Computed values

Formula; Space group; Case; Method; Remark; Result
monoclinic NbTi₃O₈; Cm; neutral V_O center (site 3 of 8), 36 atoms/cell; PBEsol+DMFT; -; "highest long-lived on-site d-electron moment in the paramagnetic (PM) phase 0.185 μB; largest instantaneous d-electron local moment 1.425 μB"
tetragonal Mg₄Co₃IrSn₄; I4̄2m; -; vdW-DF-cx+SOC; doubtful: it includes the strain energy of another functional's geometry; alloy formation enthalpy from the P4/nmm parent compounds MgCoSn and MgIrSn 1.508 meV atom⁻¹
trigonal Pt₂Ge; P31m; Sb_Pt center (10-fold site), 1 of 18 replaced; HSE06; -; substitution energy E_sub 2.15 eV
orthorhombic Nb₅Bi; Cmmm; -; PET-MAD-S 1.6 (machine-learned potential); -; V/N 19.1 Å^3/atom
monoclinic Ta₃W₃B₄; C2; -; HSE06; -; electronic DOS in a window of about ±0.4 eV centered on the Fermi energy 0.258 states/eV per atom
monoclinic Y₃FeAg; P2₁/m; (010) surface, 5.7 Å slab; SG4; doubtful: it includes the strain energy of another functional's geometry; E_surf 1.15 J m-2
tetragonal Ta₃Nb₂Au; P4/mmm; neutral Nb_Au center, 24-atom host supercell, chemical potentials taken from the elemental phases; TPSS; doubtful: it includes the strain energy of another functional's geometry; defect formation energy -0.08 eV
monoclinic V₁₀Mo; C2/m; (100) surface, 5.3 Å slab; HSE06; doubtful: it includes the strain energy of another functional's geometry; E_surf 2.97 J m-2